{"compound": "wurtzite GaN", "system": "Al-on-Ga substitution neighboring a Be-on-Ga substitution (AlGa–BeGa), charge 0, spin 1/2, about Cs symmetry", "method": "HSE06", "spin population summed over all Al atoms [electrons]": 0.00, "spin population summed over all Be atoms [electrons]": 0.01, "spin population summed over all Ga atoms [electrons]": -0.01, "spin population summed over all N atoms [electrons]": 1.00}
{"compound": "wurtzite AlN", "system": "W-on-Al substitution (WAl), charge -1, spin 2, about Cs symmetry", "method": "r2SCAN on HSE06 geometries", "remark": "sensitive to the k-mesh", "spin population summed over all Al atoms [electrons]": 0.61, "spin population summed over all N atoms [electrons]": 0.96, "spin population summed over all W atoms [electrons]": 2.43}
{"compound": "θ-Al2O3", "system": "Al vacancy neighboring an interstitial H atom (V_Al–H_i), charge +1, spin 3/2, on the Al site with 4 O at a mean 1.77 Å, about Cs symmetry", "method": "DD-PBE0 on HSE06 geometries", "spin population summed over all Al atoms [electrons]": -0.07, "spin population summed over all H atoms [electrons]": 0.00, "spin population summed over all O atoms [electrons]": 3.07}
{"compound": "ferroelectric orthorhombic HfO2", "system": "Al-on-Hf substitution neighboring a Ta-on-Hf substitution (AlHf–TaHf), charge +1, spin 1/2, about C1 symmetry", "method": "DD-PBE0 on HSE06 geometries", "remark": "the electron may be partly the host's own", "spin population summed over all Al atoms [electrons]": -0.01, "spin population summed over all Hf atoms [electrons]": -0.02, "spin population summed over all O atoms [electrons]": 1.03, "spin population summed over all Ta atoms [electrons]": 0.00}